DFT results

The (101) surface of V2Mn3Al in P4/mmm (8.2 Å film) was studied in MACE-MPA-0 (machine-learned potential), where its surface energy γ equals 2.73 J/m^2.
Within r2SCAN+SOC, the (010) surface of BaPtZn3 in Cmc21 (12.0 Å film) (remark: doubtful: it includes the strain energy of another functional's geometry) is found to have a surface energy γ of 0.62 J/m^2.
Within r²SCAN, a (101) slab of La2Sc4Ge3O2 in I4/mmm (4.2 Å thick) is found to have a surface energy γ of 1.21 J/m^2.
A (100) slab of LaIrGeN in P4/nmm (10.1 Å thick) was studied in r²SCAN, where its surface energy γ equals 1.41 J/m^2.
A (010) slab of intermetallic InSn5 in Cmmm (14.4 Å thick) was studied in BEEF-vdW (remark: doubtful), where its surface energy γ equals 0.40 J/m^2.
Within r2SCAN+SOC, a (010) slab of intermetallic TiNbMo4 in Cmmm (14.3 Å thick) (remark: doubtful: it includes the strain energy of another functional's geometry) is found to have a surface energy γ of 4.03 J/m^2.
A (110) slab of intermetallic Fe2CoPtNi2 in P4mm (5.5 Å thick) was studied in HISS (remark: doubtful: it includes the strain energy of another functional's geometry), where its surface energy γ equals 1.47 J/m^2.
The (110) surface of ZrPtZnIn in F-43m (9.3 Å film) was studied in r2SCAN+SOC (remark: doubtful: it includes the strain energy of another functional's geometry), where its surface energy γ equals 1.05 J/m^2.
Within HSE, a (11-20) slab of Hf4SbAsP2 in P-6m2 (7.4 Å thick) (remark: doubtful: it includes the strain energy of another functional's geometry) is found to have a surface energy γ of 1.72 J/m^2.
Within SevenNet-0 (machine-learned potential), a (11-20) slab of KGdS2 (potassium gadolinium sulfide) in R-3m (6.1 Å thick) is found to have a surface energy γ of 0.73 J/m^2.
Within HSE, the (110) surface of Pt2Ni3Al5 in P2/m (10.9 Å film) (remark: doubtful: it includes the strain energy of another functional's geometry) is found to have a surface energy γ of 1.90 J/m^2.
Within r2SCAN+rVV10, a (010) slab of intermetallic Pd6Ag5Bi in Cmmm (18.7 Å thick) is found to have a surface energy γ of 1.59 J/m^2.
The (100) surface of In3Ga2Sb5 in I-4m2 (6.7 Å film) was studied in r²SCAN, where its surface energy γ equals 0.50 J/m^2.
The (110) surface of AgCu4Zn5 in P4/mmm (8.1 Å film) was studied in PET-OMAD-S (machine-learned potential), where its surface energy γ equals 1.29 J/m^2.
Within PET-OMat-S (machine-learned potential), the (100) surface of TiTaMn in I4mm (10.6 Å film) is found to have a surface energy γ of 2.45 J/m^2.
A (10-10) slab of intermetallic La6RhSn2 in P-62m (7.3 Å thick) was studied in PET-OMat-S (machine-learned potential), where its surface energy γ equals 0.74 J/m^2.
Within HSEsol, a (0001) slab of Cu3Si (copper silicide) in P63/mmc (8.1 Å thick) (remark: doubtful: it includes the strain energy of another functional's geometry) is found to have a surface energy γ of 1.33 J/m^2.
Within MS1, a (001) slab of Sc2InN (scandium indium nitride) in Cmcm (9.0 Å thick) (remark: doubtful: it includes the strain energy of another functional's geometry) is found to have a surface energy γ of 1.04 J/m^2.
A (100) slab of intermetallic Pd3InSn in C2/m (14.6 Å thick) was studied in GGA-PBEsol, where its surface energy γ equals 1.05 J/m^2.
Within PET-OMAD-S (machine-learned potential), a (11-20) slab of MgGeSb2 in P3m1 (8.9 Å thick) is found to have a surface energy γ of 0.26 J/m^2.
Within SevenNet-0 (machine-learned potential), a (101) slab of W2B (tungsten boride) in I4/mcm (7.2 Å thick) is found to have a surface energy γ of 3.39 J/m^2.
A (010) slab of Si3CSn2 in Cm (7.7 Å thick) was studied in HSE (remark: doubtful: it includes the strain energy of another functional's geometry), where its surface energy γ equals 1.20 J/m^2.
A (100) slab of ScNi2B2C in I4/mmm (6.7 Å thick) was studied in vdW-DF3-opt2 (remark: doubtful: it includes the strain energy of another functional's geometry), where its surface energy γ equals 2.60 J/m^2.
Within mBEEF, the (100) surface of BaAg2SnS2Se2 in C2 (4.1 Å film) (remark: doubtful: it includes the strain energy of another functional's geometry) is found to have a surface energy γ of 0.23 J/m^2.
A (100) slab of intermetallic Ti2TaNi2Al5 in P4/mbm (4.3 Å thick) was studied in GGA-PBEsol, where its surface energy γ equals 1.97 J/m^2.
A (100) slab of EuC2 (europium carbide) in I4/mmm (5.7 Å thick) was studied in r²SCAN, where its surface energy γ equals 1.13 J/m^2.
A (11-20) slab of Ta2NbCN2 in P3m1 (8.9 Å thick) was studied in HSE (remark: doubtful: it includes the strain energy of another functional's geometry), where its surface energy γ equals 3.08 J/m^2.
A (100) slab of intermetallic Ru3Co3Ni2Al4 in P2/m (18.2 Å thick) was studied in SevenNet-l3i5 (machine-learned potential), where its surface energy γ equals 2.08 J/m^2.
The (100) surface of Ag3Te in I4/mmm (4.3 Å film) was studied in r²SCAN, where its surface energy γ equals 0.55 J/m^2.
A (100) slab of intermetallic Cu3Sn in I4/mmm (7.7 Å thick) was studied in r²SCAN, where its surface energy γ equals 1.13 J/m^2.
The (110) surface of Cs2KInCl6 in Fm-3m (7.7 Å film) was studied in r2SCAN+SOC (remark: doubtful: it includes the strain energy of another functional's geometry), where its surface energy γ equals 0.18 J/m^2.
Within r2SCAN+SOC, the (110) surface of Zr2AuAg in P4/mmm (6.5 Å film) (remark: doubtful: it includes the strain energy of another functional's geometry) is found to have a surface energy γ of 1.41 J/m^2.